{"compound": "uncovered W(110) vs. NH2/NH-terminated amorphous Si3N4 (4.3 and 4.3 per nm² respectively)", "system": "initial uptake of tetrakis(dimethylamido)hafnium after the inhibitor benzotriazole (100 Pa; a full layer wherever it stays), precursor partial pressure 10 Pa", "method": "transition-state theory on optB88-vdW//r2SCAN+rVV10 (no better than guessing on published processes)", "remark": "r2SCAN+rVV10 missed its lab check on sticking probabilities; first steps on ideal surfaces, not a film's selectivity; one patch of a glass that a learned potential made; the limits are for a further step that takes 1 s or no time; the slab has a lower form; this approach missed its lab check on selectivity; uptake on Si3N4 may be too low; uptake on W(110) may be too high", "lower limit of log10 of the uptake rate on W(110) over that on Si3N4 (150 °C)": 38.2, "lower limit of log10 of the uptake rate on W(110) over that on Si3N4 (250 °C)": 31.3, "lower limit of log10 of the uptake rate on W(110) over that on Si3N4 (350 °C)": 26.3, "upper limit of log10 of the uptake rate on W(110) over that on Si3N4 (150 °C)": 49.2, "upper limit of log10 of the uptake rate on W(110) over that on Si3N4 (250 °C)": 40.2, "upper limit of log10 of the uptake rate on W(110) over that on Si3N4 (350 °C)": 33.7}